DFT results

Q: What does r²SCAN give for Mn3ReAu4Ga8 (Fmm2, orthorhombic) (remark: doubtful: it includes the strain energy of another functional's geometry)?
A: The energy of mixing from MnAuGa2 and ReAuGa2 in the Pmma structure is -36.02 meV/atom.